First-principles data

[DFT (PBEsol)] La₂AlSi, film with its surfaces parallel to the (110) planes, thickness ≈ 10 Å, indices referred to the ordered cell, Y substituted for the outermost La: mean distance to the nearest neighbour = 2.757 Å, height between the outermost atoms = 8.940 Å, distance from a replaced site to the nearest atom of the rest of the film = 2.850 Å
[DFT (r2SCAN)] Rh₄Cu (101̄1) (R3̄m), 6.9-Å-thick slab: mean distance to the nearest neighbour = 2.557 Å, distance between the film's outermost nuclei = 5.993 Å, shortest distance between two atoms = 2.547 Å
[DFT (r2SCAN)] V₂Ru (101̄1) (P3̄m1), 10.7-Å-thick slab: mean distance to the nearest neighbour = 2.449 Å, distance between the film's outermost nuclei = 9.593 Å, shortest distance between two atoms = 2.350 Å
[DFT (r2SCAN)] AgCuAl (010) (P2₁/m), 11.0-Å-thick slab: mean distance to the nearest neighbour = 2.632 Å, distance between the film's outermost nuclei = 9.137 Å, shortest distance between two atoms = 2.557 Å
[hybrid DFT (HSE06)] AuGaS₂ (010) (Cc), 8.4-Å-thick slab: mean distance to the nearest neighbour = 2.257 Å, distance between the film's outermost nuclei = 7.927 Å, shortest distance between two atoms = 2.148 Å
[DFT (r2SCAN)] Ti5VIr6 (Immm), (001) surface, 6.1 Å film: mean distance to the nearest neighbour = 2.596 Å, distance between the film's outermost nuclei = 4.492 Å, shortest distance between two atoms = 2.533 Å
[DFT (r2SCAN)] SrNi₂Sb₂ (100) (P4/nmm), 6.7-Å-thick slab: mean distance to the nearest neighbour = 2.651 Å, distance between the film's outermost nuclei = 4.979 Å, shortest distance between two atoms = 2.439 Å
[DFT (r2SCAN)] CoTiRhSe₄ (010) (Cm), 8.7-Å-thick slab: mean distance to the nearest neighbour = 2.425 Å, distance between the film's outermost nuclei = 7.896 Å, shortest distance between two atoms = 2.387 Å
[DFT (r2SCAN)] Ba₄PtP (001) (C2/c), 12.7-Å-thick slab: mean distance to the nearest neighbour = 3.109 Å, distance between the film's outermost nuclei = 9.901 Å, shortest distance between two atoms = 3.048 Å
[DFT (PBEsol)] BaRh₂GeP, film with its surfaces parallel to the (100) planes, around 8 angstroms thick, outermost rhodium swapped out for ruthenium: mean distance to the nearest neighbour = 2.493 Å, height between the outermost atoms = 6.666 Å, distance from a replaced site to the nearest atom of the rest of the film = 2.238 Å
[DFT (r2SCAN)] Ir₂AuSi₂ (101) (I4/mmm), 3.5-Å-thick slab: mean distance to the nearest neighbour = 2.335 Å, distance between the film's outermost nuclei = 1.888 Å, shortest distance between two atoms = 2.251 Å
[DFT (r2SCAN)] La₃In₂Ga₂ (010) (C2/m), 10.4-Å-thick slab: mean distance to the nearest neighbour = 2.903 Å, distance between the film's outermost nuclei = 8.707 Å, shortest distance between two atoms = 2.523 Å
[DFT (r2SCAN)] La2CoAg (P21/m), (010) surface, 6.7 Å film: mean distance to the nearest neighbour = 2.501 Å, distance between the film's outermost nuclei = 4.740 Å, shortest distance between two atoms = 2.140 Å
[DFT (r2SCAN)] Tl₂HgGeTe₄ (001) (I4̄2m), 10.5-Å-thick slab: mean distance to the nearest neighbour = 2.861 Å, distance between the film's outermost nuclei = 9.760 Å, shortest distance between two atoms = 2.535 Å
[DFT (r2SCAN)] Ta₄IrCo (101) (P4/mcc), 7.8-Å-thick slab: mean distance to the nearest neighbour = 2.511 Å, distance between the film's outermost nuclei = 6.384 Å, shortest distance between two atoms = 2.392 Å
[DFT (PBEsol)] RuCo₃ (112̄0) (P6̄m2), 3.8-Å-thick slab: mean distance to the nearest neighbour = 2.344 Å, distance between the film's outermost nuclei = 2.453 Å, shortest distance between two atoms = 2.288 Å